formula; symmetry; case; method; volume per atom [Å³/atom]
HfMo3N4; P-3m1; biaxial ε_∥ = -1.5%, (0001) plane; GGA-PBE; 10.3